Al2 Ga1 In3 P6 [C222] / rSCAN (remark: doubtful: it includes the strain energy of another functional's geometry) / energy of formation: -0.52 eV/atom
Br2 Cl4 Rb2 Sn1 [I4/mmm] / r2SCAN+D3(BJ)-ATM / energy of formation: -1.74 eV/atom
Cu2 Ga1 Hf2 [P4/mbm] / HSE06 (remark: doubtful: it includes the strain energy of another functional's geometry) / energy of formation: -0.27 eV/atom
Ag2 Ga2 Se3 Te1 [Fmm2] / r2SCAN / energy of formation: -0.45 eV/atom
Al1 Sn2 Ti5 [I4/mcm] / r2SCAN / energy of formation: -0.42 eV/atom
Co1 Ni3 Pt4 Se16 [P1] / PET-OMat-S (machine-learned potential) (remark: doubtful: it includes the strain energy of another functional's geometry) / energy of formation: -0.33 eV/atom
Pb2GeTe2Se [C2/c] / WC (remark: doubtful: it includes the strain energy of another functional's geometry) / energy of formation: -0.30 eV/atom
Co4 Ge6 Zr1 [I-42m] / PBEsol / energy of formation: -0.38 eV/atom
Sn2PtSe4S2 [C2/m] / r2SCAN+D3(BJ) / energy of formation: -0.47 eV/atom
As1 Ga5 Sb2 Se3 [Pmm2] / HSE06 / energy of formation: -0.46 eV/atom
Pt1 Rh2 Ru1 [I-4m2] / PET-OMAD-S (machine-learned potential) / energy of formation: 0.01 eV/atom
Co4 Cu1 Ni1 [P3m1] / PBEsol / energy of formation: 0.05 eV/atom